1. monoclinic Lu<sub>8</sub>O<sub>11</sub>(21-1) surface (Cc): r2SCAN (remark: may be polar) surface energy per unit area 1.09 J/m^2
2. cubic Pb<sub>2</sub>Zr<sub>2</sub>O<sub>7</sub> (Fd-3m): r2SCAN ΔE<sub>f</sub> -2.36 eV atom⁻¹
3. triclinic Bi<sub>8</sub>As<sub>8</sub>O<sub>23</sub> (P1): r2SCAN+rVV10 bulk modulus K 37 GPa
4. BeAl2SiP4 (I-4): HSE06 with spin-orbit coupling where it matters, averaged at 300 K, over all directions HSE06 mean hole effective mass m<sub>h</sub>* 0.58 mₑ
5. cubic Ru<sub>2</sub>ZrSi (Fm-3m): r2SCAN total magnetic moment per atom 0.00 μ_B/atom
6. CaO2 (C2/c): r2SCAN+rVV10 bulk modulus K 107 GPa
7. orthorhombic TaCoGe (Pnma): r2SCAN shear modulus of elasticity 116 GPa, modulus of elasticity 299 GPa
8. BaNbF7 (Pa-3): r2SCAN bulk modulus K 53 GPa
9. rhombohedral Y<sub>3</sub>ScO<sub>6</sub> (R3): r2SCAN ΔE<sub>f</sub> -3.81 eV atom⁻¹
10. SrV2O4 (Pmmn), (100) surface, slab: large: RPBE E<sub>ad</sub> of H using RPBE -0.59 eV
11. Ti5C4N (Cmcm): r2SCAN shear modulus of elasticity 209 GPa, modulus of elasticity 500 GPa
12. tetragonal Li<sub>3</sub>Sn<sub>7</sub>Te<sub>10</sub> (P4/mmm): r2SCAN average volume per atom 29.8 Å³ per atom